Simulation summary

HSE06 gives a pair made of an aluminum atom occupying a magnesium lattice site and a magnesium monovacancy in rock-salt MgO (charge +1, spin 1, about C2v symmetry, nucleus: Mg with 6 O at 2.01 to 2.23 Å, 2.23 Å from the atom with the most spin, mean of 2 alike) an e²qQ/h for ²⁵Mg of 6.35 MHz, a quadrupolar asymmetry parameter ηQ of 0.08, a Voronoi spin population of the atom of 0.008 electrons, a Ns↑ − Ns↓ in the atom's PAW sphere of -0.002 electrons, a p contribution to the site's PAW-sphere spin magnetisation of 0.001 electrons and an integrated d spin density inside the atomic PAW sphere of 0.003 electrons.